Computed values

An O atom (bonded to 1 In and 2 Ga; 2.92 Å from the defect) at interstitial H (charge -1; as H on metal; nearest metals Ga at 1.5 Å, In at 3.0 Å, Ga at 3.2 Å, Ga at 3.4 Å and Ga at 3.5 Å) in amorphous InGaZnO4 of low density (4.75 g/cm³) was studied in r²SCAN (remark: such values missed their lab check; a learned potential made the glass; usually not the lowest form at this charge), where its ¹⁷O quadrupole coupling C_Q (eQV_zz/h) equals 6.48 MHz and its η_Q equals 0.05.
An O atom (bonded to 3 In; 3.46 Å from the defect) at an O vacancy (charge +2; the missing O was bonded to 3 In and 1 Zn; nearest metals In at 2.4 Å, In at 2.4 Å, In at 2.5 Å, Zn at 2.5 Å and Zn at 3.2 Å) in amorphous In-Ga-Zn oxide (In:Ga:Zn = 4:1:1) was studied in HSE06 on r²SCAN geometries (remark: such values missed their lab check; a learned potential made the glass), where its ¹⁷O quadrupole coupling C_Q (eQV_zz/h) equals 6.78 MHz.
An O atom (neighbours Ga at 1.85 Å (which has 4 O), Ga at 1.93 Å (4 O), Zn at 1.97 Å (4 O); 3.58 Å from the defect) at an O vacancy holding one H (charge -1; as H on metal; the missing O was bonded to 2 In and 1 Ga; nearest metals Ga at 1.8 Å, In at 1.8 Å, In at 2.0 Å, Ga at 3.2 Å and Ga at 3.2 Å) in amorphous In-Ga-Zn oxide (In:Ga:Zn = 1:3:2) was studied in r²SCAN (remark: such values missed their lab check; a learned potential made the glass; it may ionize in a larger cell; metals trap two of the electrons, and in HSE06 such forms are almost never as stable as charge +1), where its ¹⁷O quadrupole coupling C_Q (eQV_zz/h) equals 4.68 MHz and its η_Q equals 0.47.